Calculated properties

hexagonal lead sulfide (PbS) in P63/m, hexagonal was studied in r2SCAN shifted to the HSE06 gap + spin-orbit coupling, where its n(E ⊥ c) at 589 nm equals 3.92 and its c-axis refractive index at 589 nm equals 4.24. Measurements on PbS (Fm-3m) find a refractive index of 3.88 (at 413.3 nm) and a refractive index of 4 (at 1000 nm).
Within r2SCAN+rVV10 shifted to the HSE06 gap, tetragonal Cs2RuCl5F in I4mm, tetragonal is found to have a n(E ⊥ c) at 589 nm of 1.90 and a c-axis refractive index at 589 nm of 1.86.
tetragonal CuMgO2 in I41/amd, tetragonal was studied in r2SCAN shifted to the HSE06 gap, where its n(E ⊥ c) at 589 nm equals 2.75 and its c-axis refractive index at 589 nm equals 1.87.
orthorhombic NaCdZn2F7 in Imma, orthorhombic was studied in r2SCAN shifted to the HSE06 gap, where its refractive index n along [100] at λ = 589 nm equals 1.50, its refractive index along the b axis at 589 nm equals 1.50 and its c-axis refractive index at 589 nm equals 1.49.
RaCmF5 in C2/c was studied in r2SCAN shifted to the HSE06 gap, where its refractive index at 589 nm in a direction 34° from the a axis equals 1.58, its index of refraction at 589 nm for light polarized 37° from the c-axis equals 1.60 and its refractive index along the b axis at 589 nm equals 1.60.
tetragonal Ag3Ga2AlSe6 in I-4, tetragonal was studied in r2SCAN shifted to the HSE06 gap, where its n(E ⊥ c) at 589 nm equals 2.94 and its c-axis refractive index at 589 nm equals 2.80.
Within r2SCAN shifted to the HSE06 gap, monoclinic NaAsS2 in P21/c, monoclinic is found to have a refractive index at 589 nm in a direction 17° from the a axis of 2.53, a refractive index along the b axis at 589 nm of 2.69 and an index of refraction at 589 nm for light polarized 17° from the c-axis of 2.88.
Within r2SCAN shifted to the HSE06 gap, Ti2ON2 in P1 is found to have a refractive index at 589 nm for light polarized at 43° to b of 3.26, a refractive index at 589 nm in a direction 30° from the a axis of 3.30 and an index of refraction at 589 nm for light polarized 43° from the c-axis of 3.36.
monoclinic NpS2I2 in C2/m, monoclinic was studied in r2SCAN+rVV10 shifted to the HSE06 gap, where its index of refraction at 589 nm for light polarized 38° from the c-axis equals 2.52, its refractive index at 589 nm in a direction 17° from the a axis equals 2.69 and its refractive index at 589 nm for light polarized at 13° to b equals 2.96.
Within r2SCAN+U+rVV10 shifted to the HSE06 gap, tetragonal Rb3VCl7 in P4/mbm, tetragonal is found to have a n(E ⊥ c) at 589 nm of 1.99 and a c-axis refractive index at 589 nm of 2.04.
Within r2SCAN shifted to the HSE06 gap, triclinic Ca3SiO4Br2 in P-1, triclinic is found to have an index of refraction at 589 nm for light polarized 14° from the c-axis of 1.79, a refractive index along the b axis at 589 nm of 1.80 and a refractive index n at 589 nm for polarisation normal to (100) of 1.82.
Within r2SCAN shifted to the HSE06 gap, monoclinic La2ZnO4 in C2/m, monoclinic is found to have a refractive index at 589 nm in a direction 40° from the a axis of 1.95, a refractive index along the b axis at 589 nm of 1.97 and an index of refraction at 589 nm for light polarized 11° from the c-axis of 1.98.
trigonal BaRu(AsO4)2 in P-3, trigonal was studied in r2SCAN shifted to the HSE06 gap, where its n(E ⊥ c) at 589 nm equals 1.98 and its c-axis refractive index at 589 nm equals 2.01.
Within r2SCAN shifted to the HSE06 gap, triclinic RbLi2SnF8 in P-1, triclinic is found to have a refractive index at 589 nm for light polarized at 33° to b of 1.38, an index of refraction at 589 nm for light polarized 50° from the c-axis of 1.38 and a refractive index at 589 nm in a direction 44° from the a axis of 1.52.
C28H22Cl2CuN6O2S2 in P-1 was studied in r2SCAN+rVV10 shifted to the HSE06 gap, where its refractive index at 589 nm in a direction 35° from the a axis equals 1.60, its refractive index at 589 nm for light polarized at 30° to b equals 1.92 and its index of refraction at 589 nm for light polarized 31° from the c-axis equals 2.21.
Within r2SCAN+rVV10 shifted to the HSE06 gap, monoclinic Rb2PbPuS4 in P2/m, monoclinic is found to have a refractive index along the b axis at 589 nm of 2.33, an index of refraction at 589 nm for light polarized 43° from the c-axis of 2.38 and a refractive index at 589 nm in a direction 25° from the a axis of 2.64.
Within r2SCAN+rVV10 shifted to the HSE06 gap, KCeS2 in R-3m is found to have a n(E ⊥ c) at 589 nm of 2.12 and a c-axis refractive index at 589 nm of 1.99.
Within r2SCAN+U shifted to the HSE06 gap, orthorhombic NiMoO(PO4)2 in Pnma, orthorhombic is found to have a refractive index n along [100] at λ = 589 nm of 2.38, a refractive index along the b axis at 589 nm of 2.00 and a c-axis refractive index at 589 nm of 2.03.
monoclinic Sr2LaPaBi4 in P2/m, monoclinic was studied in r2SCAN+rVV10 shifted to the HSE06 gap, where its refractive index along the b axis at 589 nm equals 3.47, its refractive index at 589 nm in a direction 31° from the a axis equals 3.13 and its index of refraction at 589 nm for light polarized 12° from the c-axis equals 3.46.
Within r2SCAN shifted to the HSE06 gap, tetragonal Li2RaSe2 in I4/mmm, tetragonal is found to have a n(E ⊥ c) at 589 nm of 2.33 and a c-axis refractive index at 589 nm of 2.35.
Within r2SCAN shifted to the HSE06 gap, orthorhombic Li2CuBr2Cl in Cmc21, orthorhombic is found to have a refractive index n along [100] at λ = 589 nm of 1.77, a refractive index along the b axis at 589 nm of 1.76 and a c-axis refractive index at 589 nm of 1.77.
monoclinic Tl2ReI4Cl2 in C2/m, monoclinic was studied in r2SCAN+rVV10 shifted to the HSE06 gap, where its index of refraction at 589 nm for light polarized 34° from the c-axis equals 2.58, its refractive index at 589 nm in a direction 45° from the a axis equals 2.77 and its refractive index along the b axis at 589 nm equals 2.90.
Within r2SCAN shifted to the HSE06 gap, tetragonal KScCl2F2 in P4/mmm, tetragonal is found to have a n(E ⊥ c) at 589 nm of 1.56 and a c-axis refractive index at 589 nm of 1.68.
C12H17NO4 in P-1 was studied in r2SCAN+rVV10 shifted to the HSE06 gap, where its refractive index at 589 nm in a direction 52° from the a axis equals 1.55, its refractive index at 589 nm for light polarized at 36° to b equals 1.82 and its index of refraction at 589 nm for light polarized 40° from the c-axis equals 2.13.
Within r2SCAN+rVV10 shifted to the HSE06 gap, CsNa2Sn2Cl7 in Imm2 is found to have a refractive index n along [100] at λ = 589 nm of 2.51, a refractive index along the b axis at 589 nm of 2.12 and a c-axis refractive index at 589 nm of 2.25.
La2CuTi3O10 in I-4m2 was studied in r2SCAN shifted to the HSE06 gap, where its n(E ⊥ c) at 589 nm equals 2.23 and its c-axis refractive index at 589 nm equals 2.20.
Rb2Li2SeS in P4mm was studied in r2SCAN+rVV10 shifted to the HSE06 gap, where its n(E ⊥ c) at 589 nm equals 2.02 and its c-axis refractive index at 589 nm equals 2.03.
orthorhombic RbSb(SO4)F2 in Pna21, orthorhombic was studied in r2SCAN shifted to the HSE06 gap, where its refractive index n along [100] at λ = 589 nm equals 1.67, its refractive index along the b axis at 589 nm equals 1.71 and its c-axis refractive index at 589 nm equals 1.65.
monoclinic Cu2CoSiO5 in C2/m, monoclinic was studied in r2SCAN+U shifted to the HSE06 gap, where its index of refraction at 589 nm for light polarized 51° from the c-axis equals 1.92, its refractive index at 589 nm for light polarized at 15° to b equals 1.97 and its refractive index at 589 nm in a direction 22° from the a axis equals 1.99.
Within r2SCAN+U+rVV10 shifted to the HSE06 gap, trigonal TlMn2Br6 in P-31m, trigonal is found to have a n(E ⊥ c) at 589 nm of 1.75 and a c-axis refractive index at 589 nm of 1.47.
Ba2SrIn2O6 in I4/mmm was studied in r2SCAN shifted to the HSE06 gap, where its n(E ⊥ c) at 589 nm equals 2.05 and its c-axis refractive index at 589 nm equals 2.01.
Ba4PSe2Br in P2/m was studied in r2SCAN+rVV10 shifted to the HSE06 gap, where its index of refraction at 589 nm for light polarized 53° from the c-axis equals 2.41, its refractive index along the b axis at 589 nm equals 2.43 and its refractive index at 589 nm in a direction 34° from the a axis equals 2.65.